Crystal, Space group, Case, Functional, Result, experimental value
cubic BAs, -, at 4 GPa, DFT (PBE), calculated VBM–CBM gap 1.17 eV, "BAs (cubic, F-43m) at ambient pressure: band gap = 1.81 eV"
face-centered cubic Ir, -, -, SevenNet-l3i5 (machine-learned potential), B0 354 GPa, "bulk modulus = 360 GPa (fcc, 300 K, MgO pressure medium, to 35 GPa, XRD compression)"
GaAlBa, P-6m2, -, r2SCAN meta-GGA, calculated VBM–CBM gap 0.00 eV, -
AlGaN2, P3m1, -2.4% biaxial strain in the (0001) plane, RPBE, reciprocal of the direction-averaged inverse hole effective mass 0.573 mₑ; E_strained − E_unstrained 18.16 meV/atom; half-trace of the in-plane stress tensor (compression negative) -10.87 GPa, -